Simulation summary

Formula & Space group & Functional & ΔE_f [eV atom⁻¹] \\
\hline
Rb4KCe3Se8 & R-3m & r2SCAN+rVV10 & -1.78 \\
ScRhIrZn & F-43m & DFT (r2SCAN) & -0.74 \\
sodium chromium titanium selenide Na2CrTi2Se6 & P-1 & DFT (r2SCAN) & -1.27 \\
francium rubidium telluride Fr3RbTe2 & P-4m2 & r2SCAN+rVV10 & -1.15 \\
Sr2Ag7 & R-3m & DFT (r2SCAN) & -0.20 \\
ZrPd9Sn2 & P4/mmm & DFT (r2SCAN) & -0.62 \\
Ca2HfSe4 & Pbam & r2SCAN+rVV10 & -1.95 \\
CsLa3CBr6 & C2/m & r2SCAN+rVV10 & -1.97 \\
SrZnIn2 intermetallic & Cmcm & DFT (r2SCAN) & -0.45 \\
LaEu2Pt3Pb3 & Amm2 & DFT (r2SCAN) & -0.90 \\
Zr2VAg & P4/mmm & DFT (r2SCAN) & -0.02 \\
Zr5CuBi3 intermetallic & P6_3/mcm & DFT (r2SCAN) & -0.48 \\